formula, symmetry, functional, calculated energy gap [eV]
dibromine monoxide, Pna21, HSE06, 2.65